Calculated properties

crystal; system; functional; remark; work function [eV]
ZrTe2; sheet; MS2; -; 4.99
VOCl; sheet; PBEsol; -; 5.21
titanium tin selenide TiSnSe₄; 2D sheet; PBE; -; 5.77
chromium nickel bromide CrNiBr₆; 2D sheet; HSE06; doubtful: this k-mesh is coarse for a metal; 7.05